Simulation summary

Calculations on an ordered monolayer of the thiol C8H18S (R-SH → RS* + ½ H2, R = octyl) on bare Co(0001) substrate with optB88-vdW on rev-vdW-DF2 geometries (remark: this kind of calculation missed its lab check) yield an optimal packing density among 3.81, 4.76 and 5.44 (lowest energy per molecule) of 5.44 molecules/nm².
With scalar-relativistic r²SCAN, we obtain for a single gas-phase pair of neutral N and Re atoms (lowest-lying state found, measured from the free-atom dissociation limit) (remark: not checked against measurements) an energy relative to the separated atoms at R = 0.5 Å of 781.5 eV, an energy relative to the separated atoms at R = 0.6 Å of 429.2 eV and an energy relative to the separated atoms at R = 0.7 Å of 240.0 eV.
Calculations on an O atom (of a hydroxyl; neighbours Ga at 1.86 Å (which has 4 O), Ga at 1.90 Å (4 O); H at 1.033 Å; 1.03 Å from the defect) at interstitial H (charge +1; as a hydroxyl; nearest metals Ga at 2.3 Å, Ga at 2.3 Å, Zn at 2.5 Å, In at 2.9 Å and In at 3.0 Å) in amorphous InGaZnO4 of low density (5.53 g/cm³) with LAK on r²SCAN geometries (remark: such values missed their lab check; a learned potential made the glass; includes a lasting rearrangement of the glass) yield a ¹⁷O quadrupolar coupling constant C_Q of 6.64 MHz and a quadrupolar asymmetry of 0.12.
With optB88-vdW//r²SCAN+rVV10, we obtain for the reaction tBuCOOH → O2CtBu* + H* (by O-H scission; tBuCOOH = pivalic acid) on amorphous HfO2 surface with an OH density of 6.7 nm⁻² (supercell area of 1.19 nm²) (remark: not checked against measurements; one patch of a glass that a learned potential made; other bonds change too) an E(adsorbed products) − E(separated reactants) of -1.67 eV.
Calculations on the gas-phase reaction TeCl(OSiMe3) → TeCl + OSiMe3 with PBE0-D3(BJ) (remark: not checked against measurements; spin-orbit coupling is treated only roughly) yield a bond dissociation enthalpy (BDE) at 298 K of 267.2 kJ mol⁻¹ and a ΔS of reaction at T = 298 K and p = 1 bar of 161 J/(mol K).
Calculations on wurtzite GaN co-doped with Ca (25% of cation sites) and Ta (12.5% of cation sites) (unstressed, disorder represented by a single Ga30Ca12Ta6N48 quasirandom cell) with HSE06 (remark: not checked against measurements) yield a lattice constant a of 3.362 Å and a unit-cell parameter c of 5.435 Å.
With PBEsol, we obtain for an anatase cell of 8 TiO2 units with 2 Sc and 1 Mo occupying Ti positions (energetically preferred among the configurations studied, no residual stress, space group No. 8 (Cm), a ≤ b (ideal anatase host axes), monodomain at 0 K with strain held fixed) (remark: the same calculation in r2SCAN+rVV10 missed its lab check; the cell is polar, so this may be a frozen ferroelectric's response) a large-signal εr (E ∥ a, ±1 MV/cm) of 81.5, an a-axis polarisation induced by a field of 1 MV/cm of 7.12 μC/cm² and an ESD at 1 MV/cm along a of 2.77 J/cm³.
Calculations on dissociative electron attachment to gas-phase In(OH) giving In⁻ + OH with B2GP-PLYP-D3(BJ)//ωB97X-D3(BJ) (remark: not checked against measurements; an atom's spin-orbit lowering may be too small) yield a thermodynamic threshold energy at 0 K of 3.80 eV.
With PBE0-D3(BJ)//ωB97X-D3(BJ), we obtain for the Br⁻ + Co(CO)2⁺ ion-pair channel of gas-phase CoBr(CO)2 under electron impact (remark: not checked against measurements) a thermodynamic threshold energy at 0 K of 6.99 eV.
Calculations on the reaction Ru(EtCp)2 → C14H17Ru* + H* (by C-H scission, on the surface's metal atoms; Ru(EtCp)2 = bis(ethylcyclopentadienyl)ruthenium) at a full inhibitor layer of hexamethyldisilazane (bound by SiMe3(NHSiMe3) → Si2C6H18N* + ½ H2; 1.7 per nm²) on TiN(100) (clean surface) (A = 1.78 nm², P = 10 Pa) with transition-state theory on rev-vdW-DF2//r²SCAN+rVV10 (remark: not checked against measurements; assumes that the H is carried off; its electronic state is in doubt; with estimated vibrations) yield a log10(r_net / s⁻¹) per site at 150 °C, competing reactions neglected of -18.9, a log10(r_net / s⁻¹) per site at 250 °C, competing reactions neglected of -15.4 and a log10(r_net / s⁻¹) per site at 350 °C, competing reactions neglected of -13.1.
Calculations on a single Ir adatom at a B-type step on Ir(111) with 50% W in the edge row, at every other site with PBEsol (remark: the same calculation in r2SCAN+rVV10 missed its lab check on barriers; the added element's arrangement is assumed) yield a migration barrier on the upper terrace, by hopping of 0.558 eV, a hop barrier for an adatom attached at the step's foot, moving along the step of 1.213 eV, an energy barrier for an adatom at the upper step edge to hop down to the lower terrace of 0.349 eV, an additional step-edge barrier for hopping down, taken as descent saddle energy minus terrace saddle energy of -0.941 eV, an Eex for descent of the step (from the upper edge) of 0.739 eV and an Ehrlich–Schwoebel barrier for exchange (step-descent saddle energy minus terrace saddle energy) of -0.550 eV.
Calculations on interstitial H near the interface of orthorhombic Hf0.5Zr0.5O2(100) on amorphous SiO2 (4.1 Å into the orthorhombic Hf0.5Zr0.5O2 from interface 2, bonded to 1 O at charge +1, bonded to 1 Hf + 2 Zr at charge -1) with r2SCAN (remark: one site in one model; shallow levels aren't counted; its depth differs with its charge) yield a preferred charge state with EF at the top of the valence band of orthorhombic Hf0.5Zr0.5O2 of 1 e and a favoured charge state with the Fermi level at the conduction band edge of orthorhombic Hf0.5Zr0.5O2 of -1 e.